Computed values

1. NiPd4Cu3 (space group Im-3m), spin-unpolarized: DFT (r2SCAN) density 10.70 g/cm3, atomisation energy per atom 4.15 eV atom⁻¹, total DOS at the Fermi energy 0.869 per eV per atom
2. calcium hydrogen difluoride (Ca(HF2)2) (space group Fddd): DFT (r2SCAN) cell volume per atom 10.5 Å3/atom